Al2GaCa5 (I4/mcm, tetragonal) by r2SCAN meta-GGA → formation energy -0.26 eV per atom